Simulation summary

Ba1 N4 Sn2 Sr1 (space group I-4); SCAN (remark: doubtful: it includes the strain energy of another functional's geometry); E_form: -0.4 eV per atom
Al1 Ga3 Zr3(001) slab (space group C2/m), 12.6 Å thick film; DFT (r2SCAN); calculated VBM–CBM gap: 0.0 eV
C2 F1 Sc4(11-20) slab (space group R-3m), 4.9 Å thick film; hybrid DFT (HSE06); calculated VBM–CBM gap: 0.0 eV
Al1 Mg2 Pd5 (space group Pbam); DFT (r2SCAN); E_form: -0.8 eV per atom
cubic Laves phase NbCo2, magnesium replacing niobium, 1 out of 8; DFT (PBEsol); electronic DOS in a window of about ±0.4 eV centered on the Fermi energy: 1.448 states/eV per atom; degree of spin polarisation around EF: -7.51 %; total magnetic moment per cell: 3.941 Bohr magnetons; max. atomic spin moment ms: 0.264 Bohr magnetons
Pt1 S1 Se3 Zr1, tin replacing zirconium in a sheet, 1 out of 6; DFT (PBEsol) (remark: doubtful); ionisation energy: 5.5 eV
Cr4 Hf1 Mo1 (space group F-43m), zirconium replacing hafnium, 1 out of 4; r2SCAN+SOC; electronic DOS in a window of about ±0.4 eV centered on the Fermi energy: 0.992 states/eV per atom
Ag1 Au2 Pd3 Sn6 (space group C2/m); PET-OMat-S (machine-learned potential); cell volume per atom: 22 Å³ per atom
Hf5MnRh4 (space group P4/mmm); DFT (PBEsol); cell volume per atom: 17 Å³ per atom
Ir1 Sn1 (space group P-3m1), platinum replacing iridium, 1 out of 18; GAM; electronic DOS in a window of about ±0.4 eV centered on the Fermi energy: 0.413 states/eV per atom
Mo1 Nb4 S10 (space group R3m), neutral missing sulfur atom (site 1 of 10), 45-atom supercell, referenced to the pure elements; rVV10; energy of formation: 2.4 eV
Ba1 H1 I1 S1 (space group P63mc), neutral oxygen interstitial, 32-atom supercell, referenced to the pure elements; SevenNet-0 (machine-learned potential); energy of formation: -1.0 eV
F3 Hg1 Na1 (space group R3c); MS0 (remark: doubtful: it includes the strain energy of another functional's geometry); E_form: -1.9 eV per atom
Mn4 O8 Sn1 (space group C2/m); optB88-vdW+U (remark: not the ground state); calculated maximum gap around the Fermi energy: 1.442 eV; calculated highest occupied to lowest unoccupied eigenvalue gap: 1.442 eV
Sn3Si11 (space group I-4m2), neutral Si-on-Sn antisite (site 1 of 2), 28-atom cell; hybrid DFT (HSE06); calculated maximum gap around the Fermi energy: 0.780 eV; calculated highest occupied to lowest unoccupied eigenvalue gap: 0.780 eV
Au1 In1 Zr1(11-20) slab (space group P63/mmc), 7.2 Å thick film; DFT (r2SCAN); work function: 4.3 eV